amorphous SiO2 with 4.1 OH/nm², reaction O-H* + Ru(tmm)(CO)3 → O-Ru(CO)3(tmm·H)* (Ru(tmm)(CO)3 = tricarbonyl(trimethylenemethane)ruthenium) at a full inhibitor layer of butylphosphonic acid (bound by BuPO3H2 + OH* → PC4H10O3* + H2O; 3.4 per nm²), less one molecule per cell,, 1.45 nm² cell, gas at 10 Pa by transition-state theory on ωB97M-V//r2SCAN+rVV10 (remark: not checked against measurements; one patch of a glass that a learned potential made; the product can fall back, so it assumes a further step that takes 1 s; the slab has a lower form; with estimated vibrations) -> log10 of the net rate per site in s⁻¹ at 150 °C, for this reaction in the absence of competing ones -13.9, log10 of the net rate per site in s⁻¹ at 250 °C, for this reaction in the absence of competing ones -13.9, log10 of the net rate per site in s⁻¹ at 350 °C, for this reaction in the absence of competing ones -14.0
monoclinic InGaZnO4 (IGZO) [P2/m], V_Ga-Hf_In pair, Ga and Zn ordered in rows, charge -2, on the In site with 6 O at 2.15 to 2.21 Å, atom: O with 1 Ga at 1.80 Å and 2 Zn at 1.88 to 2.01 Å, 2.2 Å from the defect by r2SCAN ΔSCF (remark: such values missed their lab check) -> O 1s XPS chemical shift vs. the equivalent site in the defect-free crystal -1.83 eV, O 1s core-level binding energy shift relative to the average over O sites in the perfect crystal -1.57 eV, initial-state contribution to the O 1s core-level shift relative to the same site in the perfect crystal -1.87 eV, final-state contribution to the O 1s core-level shift relative to the same site in the perfect crystal 0.04 eV
clean amorphous HfO2, reaction [C2H6N]* + MoO2Cl2 → Cl* + [C2H6N]MoO2Cl at a full inhibitor layer of (dimethylamino)trimethylsilane (bound by SiMe3(NMe2) → SiC3H9* + C2H6N*; 0.8 per nm²), 1.19 nm² cell by HSE06-D3(BJ)//r2SCAN+rVV10 (remark: not checked against measurements; in the adsorbed product the ligand only bridges to the surface; one patch of a glass that a learned potential made) -> E(adsorbed products) − E(separated reactants) -0.76 eV
reaction [Hf(OH)4(H2O)2] + HSO4⁻ + H⁺ ⇌ [Hf(SO4)(OH)2(H2O)3] + H2O in aqueous solution, ligand, in any protonation state: sulfate by r2SCAN-D4/SMD//B3LYP-D4 with 12 explicit outer waters (remark: not checked against measurements, and ωB97M-V/SMD's mean absolute error on binding constants is 1.8 log units) -> log_10 K (25 °C) 8.6
reaction Cu(CF3C(O)CC(CF3)O)(vtms)* → Cu(vtms)* + CF3C(O)CC(CF3)O* on Cu(111), vtms: vinyltrimethylsilane, SiC5H12 by harmonic transition-state theory on optB88-vdW//rev-vdW-DF2 (remark: the same calculation in rev-vdW-DF2 missed its lab check on barriers; a lower minimum than the products' lies just after the saddle; no saddle was found on the path) -> lg(k_rev/s⁻¹) at 300 °C, site-normalised, unit coverages 13.1
2H-WSe2 [P63/mmc], Sn on W's site by r2SCAN+rVV10 with HSE06 band edges -> zero-phonon line (ZPL) for electron capture at q = 0 0.93 eV, d_FC (electron capture, initial charge state 0) 0.06 eV, emission bandwidth at 300 K for electron capture by a center of charge 0 0.13 eV
clean (100) surface of silicon with buckled dimers in a p(2×2) arrangement, one impact of a neutral 5 eV H atom, incident along the normal, on a line that passes 1.79 Å from Si at the top and 0.84 Å from Si 1.4 Å below the top, slab at 0 K, depths below the host's highest atom, negative above it by r2SCAN molecular dynamics (remark: the total energy wasn't well conserved; one trajectory, not a mean) -> rise in potential energy 0.3 fs into the simulation -0.13 eV, rise in potential energy 2.3 fs into the simulation -0.35 eV, rise in potential energy 4.2 fs into the simulation -0.78 eV, rise in potential energy 6.1 fs into the simulation -1.40 eV, rise in potential energy 7.9 fs into the simulation -1.32 eV, rise in potential energy 9.8 fs into the simulation -0.13 eV
pristine Mo(110), bis(acetylacetonato)dioxomolybdenum adsorbed on a full inhibitor layer of (dimethylamino)trimethylsilane (bound by SiMe3(NMe2) → SiC5H14N* + ½ H2; 2.0 per nm²), 1.54 nm² cell by transition-state theory on optB88-vdW//r2SCAN+rVV10 (remark: not checked against measurements; the inhibitors move aside, over an unknown barrier; with estimated vibrations) -> Arrhenius activation energy of molecular desorption at 250 °C 3.34 eV, log10 k_des (k_des in s⁻¹) for desorption of the intact molecule at 150 °C -17.6, log10 k_des (k_des in s⁻¹) for desorption of the intact molecule at 250 °C -9.9, log10 k_des (k_des in s⁻¹) for desorption of the intact molecule at 350 °C -4.8